Q: What does MACE-MPA-0 (machine-learned potential) give for TaZrMo4 in #216?
A: The lowest optical phonon frequency at Γ (imaginary shown as negative) is 111.6 cm^-1.

Q: What does PBEsol give for AuAg3 in #139 (-3% (001) biaxial strain, out-of-plane dimension fixed)?
A: The lowest optical phonon frequency at Γ (imaginary shown as negative) is 113.0 cm^-1.

Q: What does r2SCAN give for HgSnF6 in #148 (remark: doubtful: two programs disagree under PBEsol)?
A: The optical anisotropy Δn (n_e − n_o) is 0.035.

Q: What does HSE06 give for RbAgBr2 in #166 (constrained to the RbKBr2 lattice)?
A: The computed minimum direct band gap is 3.450 eV.